Computed values

At the r2SCAN on r2SCAN+rVV10 geometries level, a C atom (in CH3F4W; bonded to 3 H and W) of the adsorbed product of the step O-WF5* + AlMe3 → O-WMeF4* + AlMe2F (earlier: WF6 binds at O-H and loses F as HF) on α-cristobalite SiO2(101) with 4.9 single silanols per nm² (coverage 0.61 per nm²) (remark: the product may have lower forms) shows an initial-state Bader charge of C (no core hole) of -0.43 e, a Bader charge of C with the core hole (hole charge included) of -1.21 e and a gain in QTAIM electron population of the adsorbate due to the core hole (exaggerates the charge transfer) of 0.14.

At the TASK level, an O vacancy near the interface of HfO2/SiO2 on the (001) surface of Si (0.1 Å deep in a-SiO2 beyond interface no. 3 (second interface of SiO2 with HfO2), site bound to 3 Hf) (remark: one site in one model; the same calculation in HSE06 missed its lab check) shows a +1/0 trap level above the silicon valence band edge of 0.32 eV.

At the PBE0-D3(BJ)/SMD//B3LYP-D4 level, the wet-etch reaction in which aqueous F⁻ breaks the Si-Si bond of silicon modeled as a SiH(SiH3)2-SiH3 cluster (no added explicit water, 1 mol L⁻¹ etchant, associative reaction path) (remark: this method missed its lab check; the change with temperature is unreliable; rough, as its top isn't a saddle; with so few waters the barrier may be far off) shows a log10 of the per-bond transition state theory rate in s⁻¹ at 80 °C in 1 M etchant of 2.1.

At the r2SCAN level, an O atom (neighbours Ga at 1.87 Å (which has 4 O), Ga at 1.89 Å (4 O), Ga at 1.91 Å (3 O); 2.98 Å from the defect) at an O vacancy (charge 0; the missing O was bonded to 1 Ga and 2 Zn; nearest metals Ga at 1.4 Å, Zn at 1.5 Å, Zn at 1.8 Å, Ga at 3.3 Å and Ga at 3.4 Å) in amorphous Ga-Zn oxide (Ga:Zn = 1:1) (remark: not checked against measurements; a learned potential made the glass; with the core hole its sign may differ) shows an initial-state contribution to the O 1s binding energy shift from the average over O atoms in the defect-free film of 0.42 eV and a defect-induced initial-state shift in the O 1s binding energy of the same atom of -0.36 eV.

According to HSE06-D3(BJ)//r2SCAN+rVV10, the reaction Hf(HCOO)3* + F* → Hf vacancy + HfF(HCOO)3(g) at a top Hf atom (originally bonded to 6 F; already out on the surface, 6.3 Å from its lattice site) on fluorinated monoclinic HfO2(-111), with 18.3 F per nm² (in a rebuilt form of the surface, 1.31 nm² cell) (remark: not checked against measurements; includes a rearrangement of the surface; the surface has many rebuilt forms, and lower ones may exist; the surface is metastable, as it has a lower form) has an E_des(etch product) of 3.56 eV.

At the PBEsol level, tungsten at the coincidence-lattice interface between Ir(111) and the N-terminated (000-1) face of wurtzite-structure AlN (1 solute per 0.77 nm², 4:3 surface unit cell match, twist angle 30°, AlN strain 1% and 1%) (remark: not checked against measurements; an idealized interface, with no sites tried inside the AlN) shows a ΔE_seg for the most stable segregation site, bulk Ir substitutional reference (negative = attractive) of -0.10 eV.

According to PBEsol on rescaled r2SCAN geometries, one Ar atom captured by the Os monovacancy in OsAl (Pm-3m, no. 221) (Ar coordination: 8 Al + 6 Os) (remark: not checked against measurements; the small cell strains the interstitial, raising its energy) has an interstitial Ar–vacancy binding energy without zero-point correction (positive = attractive) of 6.46 eV and an E_b(Ar–vacancy) for interstitial Ar (positive = bound, incl. r²SCAN ZPE) of 6.48 eV.

At the rev-vdW-DF2 level, the MoF6 + Si → MoF5 + SiF reaction with all species adsorbed on Mo(111) (remark: this method puts whole depositions too far uphill) shows a reaction energy with each species adsorbed separately of -1.88 eV.

According to HSE06, Al_Zr–Al_Zr in monoclinic ZrO2 (charge -1, spin 1/2, about C1 symmetry, nucleus: Zr with 7 O at 2.09 to 2.25 Å, 4.0 Å from the atom with the most spin) (remark: this charge is never the stable one; the isotropic part lacks core polarization) has a Zr-91 spin-dipolar hyperfine constant A_dip (A∥ = A_iso + 2A_dip) of -0.72 MHz.

At the RPBE on r2SCAN+rVV10 geometries level, a short-circuited RuAl(110)/Hf0.5Zr0.5O2(001)/RuAl(110) capacitor with a ferroelectric Pca2_1 film (N = 8 cation planes, ordered alloy, CsCl-type RuAl electrodes strained to the film, abrupt, single domain, P zero in cubic fluorite, 1/2 extra F per outermost cation at the top interface, P pointing toward the bottom interface) (remark: not checked against measurements; includes any change in the interface's reconstruction) shows an energy change from the stoichiometric interface (relative to F2 at 0 K, uncorrected) of -3.15 eV per F added.

According to r2SCAN ΔSCF on r2SCAN+rVV10 geometries, a surface Cu atom (bonded to 9 Cu, and to C and Co of the adsorbate; 0.1 Å above the adsorbate-free surface's top heavy atom; one of 2 alike) beside intact adsorbed Co(CO)3(NO) on adsorbate-free Cu(111) (adsorbed at an areal density of 1.14/nm²) (remark: its lab check passed, but had no case like this) has a Cu 2p3/2 core-level binding energy relative to E_F (calibrated against one experimental peak) of 932.68 eV, a ΔBE(Cu 2p3/2) vs. the substrate peak of -0.13 eV, an initial-state Cu 2p3/2 chemical shift referenced to the substrate signal of -0.20 eV and a final-state (screening) contribution to the Cu 2p3/2 binding energy shift from the substrate line of 0.07 eV.

According to rev-vdW-DF2, the reaction IrCp(CO)2* → Ir(cyclo[CCHCHCHCH])(CO)2* + H* on Ir(111) precovered with 3.7 NH per nm² (supercell area of 1.61 nm²) (remark: this method missed its lab check on clean surfaces' barriers; an adsorbate's ring lies on the surface, and has nearly left its metal; the layer has a lower arrangement that the search missed; the layer rearranges into a higher form than its reference, and a lower one may exist; the search may have missed a lower arrangement of the layer) has an activation energy (E_a) relative to the adsorbed reactant state of 0.87 eV.